[PBEsol] orthorhombic SrSc2TiO6 (space group Pmc2_1): heat of formation = -3.2 eV/atom
[LDA] orthorhombic CrMn5GaGe (space group Amm2) (remark: doubtful: it includes the strain energy of another functional's geometry): heat of formation = 0.0 eV/atom